Calculated properties

In7GaTe4Se4 (Pm) / r2SCAN+D3(BJ) / E_f -0.53 eV atom⁻¹
ordered TaW₀.₅Mo₀.₅ (P4mm, #99) / DFT (r2SCAN) / atomic volume 16.8 Å3/atom
Au2AgZn (P4/mmm) / PET-MAD-S 1.6 (machine-learned potential) / atomic volume 16.7 Å3/atom
Cd₂OSe (Pnma, #62), (1 0 0) surface plane, 12.0 Å thin film / hybrid DFT (HSE06) / E_vac − E_CBM 4.42 eV